DFT results

BInSb2 (space group P3m1), (11-20) plane strained biaxially by +1.6%, remaining dimensions unchanged / PBEsol / D(E) averaged from about 0.2 eV below to about 0.2 eV above EF 0.272 states/eV per atom / mean Fermi velocity ⟨vF⟩ 4.783 10⁵ m/s / avg. in-plane stress (+ = tension) 2.190 GPa
Fe3Ni2Re3 (space group Amm2), at the lattice parameters of Re3Fe3Pt2 / PBEsol / D(E) averaged from about 0.2 eV below to about 0.2 eV above EF 1.133 states/eV per atom / spin polarization around the Fermi energy 6.92 % / highest spin magnetic moment among all atomic sites 2.021 μB
SbGaSe2Te (space group Cm), +3.6% uniaxial strain along [001] / LDA / D(E) averaged from about 0.2 eV below to about 0.2 eV above EF 0.179 states/eV per atom
Nb3S6Se2Sn, two-dimensional (2D) nanosheet, +3% equibiaxial in-plane strain / PBEsol (remark: doubtful) / D(E) averaged from about 0.2 eV below to about 0.2 eV above EF 0.385 states/eV per atom
SrCa6Ge (space group P4/mmm) / PBEsol (remark: doubtful: the k-mesh, or the interpolation on it, may be too coarse) / D(E) averaged from about 0.2 eV below to about 0.2 eV above EF 0.832 states/eV per atom
fluorite-type CoSi2 (space group Fm-3m) / r2SCAN+rVV10 / D(E) averaged from about 0.2 eV below to about 0.2 eV above EF 0.320 states/eV per atom / mean Fermi velocity ⟨vF⟩ 7.888 10⁵ m/s
AsCo2I, two-dimensional (2D) nanosheet, at the lattice parameters of Fe2AsI / PBEsol (remark: doubtful) / D(E) averaged from about 0.2 eV below to about 0.2 eV above EF 1.009 states/eV per atom
GeSiTaTi (space group Pmm2) / r2SCAN / D(E) averaged from about 0.2 eV below to about 0.2 eV above EF 0.438 states/eV per atom
SnTaTe4, two-dimensional (2D) nanosheet / LDA (VWN) / D(E) averaged from about 0.2 eV below to about 0.2 eV above EF 0.338 states/eV per atom
CoRh (space group P-6m2), biaxially strained by +2% in the (0001) plane / MS2 / D(E) averaged from about 0.2 eV below to about 0.2 eV above EF 0.939 states/eV per atom / mean Fermi velocity ⟨vF⟩ 3.807 10⁵ m/s / spin polarization around the Fermi energy -43.39 % / highest spin magnetic moment among all atomic sites 2.130 μB
CoFe5NiPt (space group P4/mmm), uniaxially strained by -0.8% along [010] / PBE / D(E) averaged from about 0.2 eV below to about 0.2 eV above EF 0.961 states/eV per atom / spin polarization around the Fermi energy -47.49 % / highest spin magnetic moment among all atomic sites 2.627 μB
HfMoS4 (space group P-6m2) / LDA / D(E) averaged from about 0.2 eV below to about 0.2 eV above EF 0.209 states/eV per atom / isotropic shear modulus μ (Hill approximation) 28.74 GPa / Hill-averaged Young's modulus 74.36 GPa / elastic constant C11 183.1 GPa / elastic constant C12 76.42 GPa / elastic constant C13 13.77 GPa
LiAl3 (space group P63/mmc), on the lattice of LiZn3 / r2SCAN (remark: doubtful) / D(E) averaged from about 0.2 eV below to about 0.2 eV above EF 0.322 states/eV per atom
AuCu2Sn (space group P-6m2) / PBE / D(E) averaged from about 0.2 eV below to about 0.2 eV above EF 0.410 states/eV per atom / mean Fermi velocity ⟨vF⟩ 9.700 10⁵ m/s
ZrMoCN (space group P3m1) / TPSS / D(E) averaged from about 0.2 eV below to about 0.2 eV above EF 0.755 states/eV per atom / mean Fermi velocity ⟨vF⟩ 2.850 10⁵ m/s
titanium disilicide (TiSi2) (space group Immm) / LDA / D(E) averaged from about 0.2 eV below to about 0.2 eV above EF 0.468 states/eV per atom / mean Fermi velocity ⟨vF⟩ 5.819 10⁵ m/s